Simulation summary

Crystal & Method & Remark & 200 °C forward rate constant per site at unit coverages, log10(k/s⁻¹) & 300 °C forward rate constant per site at unit coverages, log10(k/s⁻¹) & 400 °C forward rate constant per site at unit coverages, log10(k/s⁻¹) \\
\hline
NiCl₂* + SiI₃* -> NiCl* + SiClI₃* on Ni/Si-terminated NiSi (111) & harmonic transition-state theory on rev-vdW-DF2 & this method missed its lab check on barriers; further bonds break past the saddle & 1.7 & 3.7 & 5.1 \\